According to r2SCAN+rVV10, the reaction Hf-O + HF → Hf-F + H-O of one molecule with one Hf-O bond in amorphous phase of HfO<sub>2</sub> (before the molecule approaches the Hf of one HfO5 unit, at a typical 2.01 Å bond whose leaving O is shared by 3 Hf at 104° and 137° to it) (remark: a learned potential made the glass) has a Bader charge of the attacked Hf of 2.60 e and a Bader charge of the leaving O of -1.30 e.